## orthorhombic Sb2Se3 in Pnma, vanadium substituting for Sb, Wyckoff 4c, CN = 5 (Se), d_avg = 2.84 Å
HSE06 hybrid DFT results
shortest V–Se separation, defect charge +1: 2.23 Å
off-centre displacement of the V atom at charge +1: 0.72 Å
shortest V–Se separation, defect charge 0: 2.38 Å
off-centre displacement of the V atom at charge 0: 0.45 Å
shortest V–Se separation, defect charge -1: 2.56 Å
off-centre displacement of the V atom at charge -1: 0.23 Å